We ran B3LYP-D4/C-PCM with no outer waters on the neutral complex [Ge(H2PO4)2(OH)2(H2O)] in water (trigonal bipyramidal, singlet, ligand bound by 2 phosphoryl O, protonated at phosphoryl O ×4; ligand, in any protonation state: phosphate) and found that its harmonic wavenumber of the highest-frequency mode is 3779 cm⁻¹.
When the neutral complex [Ru(C6H6NO6)(H2O)2] in water (octahedral, doublet, ligand bound by 1 amine N and 3 carboxyl O; ligand, in any protonation state: nitrilotriacetate) is calculated with B3LYP-D4/C-PCM with no outer waters, the harmonic wavenumber of the highest-frequency mode is 3806 cm⁻¹.
We ran B3LYP-D4/C-PCM with no outer waters on [SbF4(OH)2]− in water (singlet octahedral complex) and found that its harmonic wavenumber of the highest-frequency mode is 3758 cm⁻¹.
When [Fe(C5H7O2)(H2O)4]+ in aqueous media (octahedral, quintet, ligand bound by 2 carbonyl O; ligand, in any protonation state: acetylacetonate) is calculated with B3LYP-D4/C-PCM with no outer waters, the harmonic wavenumber of the highest-frequency mode is 3833 cm⁻¹.
We ran B3LYP-D4/C-PCM with no outer waters on C8H6O4 in an aqueous medium (singlet, protonated at carboxyl O ×2; ligand, in any protonation state: phthalate) and found that its harmonic wavenumber of the highest-frequency mode is 3701 cm⁻¹.
When the [Ru(C2H7NO)2(H2O)2]3+ cation in aqueous media (octahedral, doublet, ligand bound by 2 alcohol OH and 2 amine N, protonated at coordinated alcohol O ×2; ligand, in any protonation state: ethanolamine) is calculated with B3LYP-D4/C-PCM with no outer waters, the harmonic wavenumber of the highest-frequency mode is 3789 cm⁻¹.
We ran B3LYP-D4/C-PCM with no outer waters on the [Bi(NH3)5(H2O)2]3+ cation in aqueous media (distorted pentagonal bipyramidal, singlet) and found that its harmonic wavenumber of the highest-frequency mode is 3841 cm⁻¹.
We ran B3LYP-D4/C-PCM with no outer waters on [CdF3(OH)]²⁻(aq) (tetrahedral shape, 2S + 1 = 1) and found that its harmonic wavenumber of the highest-frequency mode is 3802 cm⁻¹.
We ran B3LYP-D4/C-PCM with no outer waters on the C6H8NO6 monoanion in an aqueous medium (singlet, protonated at amine N and carboxyl O; ligand, in any protonation state: nitrilotriacetate) and found that its harmonic wavenumber of the highest-frequency mode is 3687 cm⁻¹.
When the neutral complex [Ag(C3H4N2)(OH)] in water (linear, singlet, ligand bound by 1 ring N, protonated at ring N; ligand, in any protonation state: pyrazole) is calculated with B3LYP-D4/C-PCM with no outer waters, the harmonic wavenumber of the highest-frequency mode is 3799 cm⁻¹.
We ran B3LYP-D4/C-PCM with no outer waters on [Si(C2H4NO2)2(OH)3]− in water (trigonal bipyramidal, singlet, ligand bound by 2 amine N; ligand, in any protonation state: glycinate) and found that its harmonic wavenumber of the highest-frequency mode is 3835 cm⁻¹.
We ran B3LYP-D4/C-PCM with no outer waters on aqueous [Ti(C10H12N2O8)(H2O)] (distorted pentagonal bipyramidal, singlet, ligand bound by 2 amine N and 4 carboxyl O; ligand, in any protonation state: ethylenediaminetetraacetate) and found that its harmonic wavenumber of the highest-frequency mode is 3826 cm⁻¹.
We ran B3LYP-D4/C-PCM with no outer waters on [Si(C2H3O2)(OH)4]− in water (trigonal bipyramidal, singlet, ligand bound by 1 carboxyl O; ligand, in any protonation state: acetate) and found that its harmonic wavenumber of the highest-frequency mode is 3828 cm⁻¹.
We ran B3LYP-D4/C-PCM with no outer waters on [Cu(C3H4N2)(H2O)2]+ in aqueous media (distorted T-shaped, singlet, ligand bound by 1 ring N, protonated at ring N; ligand, in any protonation state: imidazole) and found that its harmonic wavenumber of the highest-frequency mode is 3842 cm⁻¹.
We ran B3LYP-D4/C-PCM with no outer waters on the neutral complex [Ta(C2H3O2)(OH)4(H2O)] in water (octahedral, singlet, ligand bound by 1 carboxyl O; ligand, in any protonation state: acetate) and found that its harmonic wavenumber of the highest-frequency mode is 3830 cm⁻¹.
We ran B3LYP-D4/C-PCM with no outer waters on BiF(H2O)7²⁺ (aq) (eight-coordinate dodecahedral, singlet spin state) and found that its harmonic wavenumber of the highest-frequency mode is 3833 cm⁻¹.
We ran B3LYP-D4/C-PCM with no outer waters on [Pb(C2H4NO2)(H2O)3]+ in aqueous media (roughly square pyramidal, singlet, ligand bound by 1 amine N and 1 carboxyl O; ligand, in any protonation state: glycinate) and found that its harmonic wavenumber of the highest-frequency mode is 3835 cm⁻¹.
When aqueous [Hf(C3H2O4)(OH)3(H2O)]⁻ (distorted octahedral, singlet, ligand bound by 2 carboxyl O; ligand, in any protonation state: malonate) is calculated with B3LYP-D4/C-PCM with no outer waters, the harmonic wavenumber of the highest-frequency mode is 3848 cm⁻¹.
We ran B3LYP-D4/C-PCM with no outer waters on aqueous [Cd(C2H3O2)(H2O)6]⁺ (pentagonal bipyramidal, singlet, ligand bound by 1 carboxyl O; ligand, in any protonation state: acetate) and found that its harmonic wavenumber of the highest-frequency mode is 3838 cm⁻¹.
When Ga(CN)(H2O)5²⁺ (aq) (octahedral, singlet, ligand bound by 1 C; ligand, in any protonation state: cyanide) is calculated with B3LYP-D4/C-PCM with no outer waters, the harmonic wavenumber of the highest-frequency mode is 3792 cm⁻¹.
We ran B3LYP-D4/C-PCM with no outer waters on aqueous [Sc(C3H2O4)(H2O)4]⁺ (octahedral, singlet, ligand bound by 2 carboxyl O; ligand, in any protonation state: malonate) and found that its harmonic wavenumber of the highest-frequency mode is 3827 cm⁻¹.
When the aqueous C7H3NO4²⁻ ion (singlet; ligand, in any protonation state: dipicolinate) is calculated with B3LYP-D4/C-PCM with no outer waters, the harmonic wavenumber of the highest-frequency mode is 3232 cm⁻¹.
We ran B3LYP-D4/C-PCM with no outer waters on the [Fe(C2H8N2)2(H2O)2]3+ cation in aqueous media (octahedral, doublet, ligand bound by 4 amine N; ligand, in any protonation state: ethylenediamine) and found that its harmonic wavenumber of the highest-frequency mode is 3798 cm⁻¹.
When aqueous [Ga(H2PO2)(H2O)5]²⁺ (octahedral, singlet, ligand bound by 1 O; ligand, in any protonation state: hypophosphite) is calculated with B3LYP-D4/C-PCM with no outer waters, the harmonic wavenumber of the highest-frequency mode is 3790 cm⁻¹.